Within BEEF-vdW on rev-vdW-DF2 geometries, an ordered monolayer of the phosphonic acid C4H11O3P (R-PO(OH)2 → RPO3H* + H*, R = butyl, H* on a surface anion) on bare tetragonal SrTiO3(001), TiO2-ended (remark: not checked against measurements; a small difference, which magnifies errors; at one density or more, a proton has passed between the heads, so the equation gives their average form) is found to have an energy change per molecule added on taking the packing density from 3.30 to 4.95 per nm² (negative if energy is released) of -0.5 eV.
Within BEEF-vdW on rev-vdW-DF2 geometries, an ordered monolayer of C6H6O (R-OH → RO* + H*, R = phenyl, H* on a surface anion) on pristine (100) face of MgO (remark: not checked against measurements; a small difference, which magnifies errors; at one density or more, protons moved, so the layer isn't quite the equation's product) is found to have an energy change per molecule added on taking the packing density from 3.25 to 3.79 per nm² (negative if energy is released) of -0.4 eV and an energy change per molecule added on taking the packing density from 3.79 to 4.55 per nm² (negative if energy is released) of -0.5 eV.
Within r2SCAN+rVV10 on rev-vdW-DF2 geometries, an ordered monolayer of the sulfonic acid C12H26O3S (R-SO3H → RSO3* + H*, R = dodecyl, H* on a surface anion) on bare monoclinic ZrO2(001) (remark: not checked against measurements; the surface may rebuild to a lower form; a small difference, which magnifies errors; at one density or more, includes a rearrangement of the surface) is found to have an energy change per molecule added on taking the packing density from 2.48 to 3.73 per nm² (negative if energy is released) of -4.0 eV.